Formula & Symmetry & Theory & Density of states within about 0.2 eV of the Fermi level [states/eV per atom] \\
\hline
HfTeSe & P3m1, #156 & r2SCAN+rVV10 & 0.116 \\